DFT results

With harmonic transition-state theory on rev-vdW-DF2, we obtain for the reaction Hf(CH3)2Cp2* → Hf(cyclo[CCHCHCHCH])(CH3)2(Cp)* + H* on Hf/N-terminated HfN(100) (remark: this method missed its lab check on barriers; the saddle has no imaginary mode on a rigid slab) a log10 of the backward rate constant in s⁻¹ (300 °C, per site at unit coverages) of -8.3 and a log10 of the reaction probability per collision from the gas (300 °C) of -1.8. With DD-PBE0 on HSE06 geometries, we obtain for Ag replacing Sn in rutile tin dioxide (charge 0, spin 1/2, about C2h symmetry, nucleus: Sn with 6 O at 2.05 to 2.09 Å, 3.71 Å from the atom with the most spin, mean of 2 alike) (remark: the isotropic part lacks core polarization) an isotropic ¹¹⁹Sn hyperfine coupling a of 14.1 MHz and an axial ¹¹⁹Sn hyperfine coupling b (A∥ = a + 2b) of -1.08 MHz. Calculations on the reaction Cu(hfac)(vtms)* → Cu(CF3C(O)CC(CF3)O)(vtms)* + H* on Al/Cu-terminated η2-CuAl(001) (axes b < c < a) (hfac: hexafluoroacetylacetonate, vtms: vinyltrimethylsilane, SiC5H12) with harmonic transition-state theory on r2SCAN+rVV10//rev-vdW-DF2 (remark: the same calculation in rev-vdW-DF2 missed its lab check on barriers; the barrier may be too low, as DFT didn't follow the whole path; a much lower path may exist; it probably has a faster way to split) yield a log10 of the forward rate constant in s⁻¹ (200 °C) of -6.8, a log10 of the forward rate constant in s⁻¹ (300 °C) of -3.3, a log10 of the forward rate constant in s⁻¹ (400 °C) of -0.7, a log10 of the backward rate constant in s⁻¹ (300 °C, per site at unit coverages) of 5.6 and a log10 of the reaction probability per collision from the gas (300 °C) of 0.0. With DFT-PBEsol, we obtain for the band of the antisymmetric N-C stretch of CH3 bonded to N (2 modes per cell) at the reacting site after the step N-H* + SiMe2(NMe2)2 → N-SiMe(NMe2)2* + CH4 on β-Si3N4(0001) with 6.0 NH2 and 6.0 NH per nm² (1.5 nm² cell) (remark: such values missed their lab check in r2SCAN+rVV10; the product may have lower forms) a harmonic wavenumber (intensity-weighted mean) of 1194 cm-1.